* Cu7 Sc6 Zn16 [Fm-3m, #225]: r2SCAN electronic density of states at the Fermi level N(EF) 0.37 per eV per atom